Computed values

According to r2SCAN+rVV10, a surface Mo atom (bonded to 10 Mo, and to Ge of the adsorbate; 0.1 Å above the adsorbate-free surface's top heavy atom) beside reacted GeH4 (split into GeH (on Mo) and 3 × H (on Mo)) on adsorbate-free Mo (110) facet (coverage 0.89 per nm²) (remark: other products may be lower) has a shortest bond length Mo-Mo of 2.70 Å, a longest bond length Mo-Mo of 3.16 Å and a bond length Mo-Ge (to the adsorbate) of 2.94 Å.